Simulation summary

Ba₂VS₄ in P2₁/m, No. 11, In incorporated on the vanadium sublattice (In_V), site fraction 1/4
functional: PBEsol
energy of substitution: 0.76 eV

Pt7Cu in Fm-3m, Au substituting for Pt (next to 12 Pt), 1 in 28
functional: PET-OMat-S (machine-learned potential)
energy of substitution: 0.52 eV